Calculated properties

## clean amorphous InGaZnO4, C atom (bonded to 2 H, C and Al; C-C 1.53 Å, C-Al 1.96 Å) of intact adsorbed AlEt3, 0.86 nm⁻² coverage
HSE06 ΔSCF on r2SCAN+rVV10 geometries results
remark: its lab check passed, but had no case like this; one small patch, and a learned potential made the glass; at best metastable, as a reacted form is lower
C 1s core-electron binding energy (CEBE) from the adsorbate-free substrate's vacuum level on a scale anchored to one measured line: 289.23 eV